## Gd₃Fe₂Pt₅Sb₄ (No. 12)
PBE+U results
largest local magnetic moment (spin contribution): 6.910 Bohr magnetons

## barium nickel tungstate (Ba₂NiWO₆) (No. 225)
PBE0 results
largest local magnetic moment (spin contribution): 1.755 Bohr magnetons
experiment: ordered moment = 2.3 μB (perovskite, for Ni, neutron diffraction)

## KCr₃O₈ (No. 12), spins ferromagnetic
PBE0 results
largest local magnetic moment (spin contribution): 2.785 Bohr magnetons

## KNa₂NiO₃ (No. 63)
r²SCAN results
largest local magnetic moment (spin contribution): 1.750 Bohr magnetons

## GdLuBr₆, atomically thin sheet
PBE results
largest local magnetic moment (spin contribution): 6.766 Bohr magnetons

## Mn₂SSe (No. 12), +1.6% uniaxial strain along [001]
PBEsol results
largest local magnetic moment (spin contribution): 4.056 Bohr magnetons
E(ε) − E(0): 1.298 meV per atom
applied uniaxial stress (σ > 0 for tension): 1.592 GPa

## MgZnFe₂F₁₀ (No. 5)
optB88-vdW results
remark: not the ground state
largest local magnetic moment (spin contribution): 4.144 Bohr magnetons

## MgMnTi₂O₆ (No. 146)
PBE results
largest local magnetic moment (spin contribution): 4.320 Bohr magnetons

## monoclinic MnSb₂S₄, +1.5% biaxial strain in the (001) plane, other dimensions held
rev-vdW-DF2 results
largest local magnetic moment (spin contribution): 4.216 Bohr magnetons
E(ε) − E(0): 3.065 meV per atom
⟨σ_∥⟩ (tension positive): 1.495 GPa

## Zn₃Mn₄O₆F₆ (No. 217)
r²SCAN results
largest local magnetic moment (spin contribution): 3.950 Bohr magnetons

## double perovskite Mn₂SbFeO₆
PBE+U results
largest local magnetic moment (spin contribution): 4.620 Bohr magnetons

## Hf₄Zr₆Cr₃Ge (No. 194)
PBE results
largest local magnetic moment (spin contribution): 1.430 Bohr magnetons

## K2Ni3O4 (C2/c)
PBE+U results
largest local magnetic moment (spin contribution): 1.760 Bohr magnetons

## AlVTe₄, atomically thin sheet, +1.6% biaxial strain in its plane
HSE06 results
largest local magnetic moment (spin contribution): 1.389 Bohr magnetons

## Mn₄SnP₁₀ (No. 160)
PBE results
largest local magnetic moment (spin contribution): 3.250 Bohr magnetons

## Fe₃Co₃O₈ (No. 166)
PBE+U results
largest local magnetic moment (spin contribution): 4.270 Bohr magnetons